Simulation summary

At the HSE06 level, the (001) surface of Sr2SiO4 (space group Fddd) (9.7 Å film) shows a specific surface energy of 0.74 J/m².

According to r2SCAN+SOC, the Ta₃Mo₃C₄ (110) surface (space group P4mm, No. 99) (4.4 Å film) (remark: doubtful: it includes the strain energy of another functional's geometry) has a specific surface energy of 1.79 J/m².

At the HSE03 level, the (110) surface of BaPt2Sb2 (space group C2/m) (9.5 Å film) (remark: doubtful: it includes the strain energy of another functional's geometry) shows a specific surface energy of 0.60 J/m².

According to PBEsol, the (001) surface of HfFeGe (space group P4/nmm) (12.4 Å film) has a specific surface energy of 1.25 J/m².

At the r2SCAN+rVV10 level, the PtNi₃ (100) surface (space group I4/mmm, No. 139) (7.2 Å film) (remark: doubtful: it includes the strain energy of another functional's geometry) shows a specific surface energy of 2.75 J/m².

According to LDA, the NaCl-type CeO (001) surface (12.3 Å film) (remark: doubtful: it includes the strain energy of another functional's geometry) has a specific surface energy of 1.46 J/m².

At the r²SCAN level, the InAl₅ (110) surface (space group P4/mmm, No. 123) (8.3 Å film) shows a specific surface energy of 0.78 J/m².

At the PBEsol level, the Li₂BrI (110) surface (space group I4̄2d, No. 122) (6.4 Å film) shows a specific surface energy of 0.18 J/m².

According to HISS, the (110) surface of Sc4ZrCu5 (space group P4/mmm) (9.0 Å film) (remark: doubtful: it includes the strain energy of another functional's geometry) has a specific surface energy of 1.44 J/m².

According to r²SCAN, the Ta₃NbP₄ (100) surface (space group Imm2, No. 44) (8.2 Å film) has a specific surface energy of 2.64 J/m².

According to HSE06, the Hf₃Ti₂In₃ (112̄0) surface (space group P6₃/mcm, No. 193) (8.2 Å film) (remark: doubtful: it includes the strain energy of another functional's geometry) has a specific surface energy of 1.87 J/m².

At the HSE06 level, the ZrCd₃ (111) surface (space group Pm3̄m, No. 221) (12.5 Å film) (remark: doubtful: it includes the strain energy of another functional's geometry) shows a specific surface energy of 1.15 J/m².

At the r²SCAN level, the Pt₄Pd₃Sb (100) surface (space group I4/mmm, No. 139) (4.0 Å film) shows a specific surface energy of 1.64 J/m².

At the PBEsol level, the CoCu₅Al (100) surface (space group I4mm, No. 107) (6.5 Å film) shows a specific surface energy of 1.82 J/m².

At the HSE06 level, the Y₃PtPd₂Sn₃ (101̄0) surface (space group P6̄2m, No. 189) (19.3 Å film) (remark: doubtful: it includes the strain energy of another functional's geometry) shows a specific surface energy of 1.34 J/m².

According to HSEsol, the RuSbP (110) surface (space group Pmn2₁, No. 31) (10.6 Å film) (remark: doubtful: it includes the strain energy of another functional's geometry) has a specific surface energy of 1.55 J/m².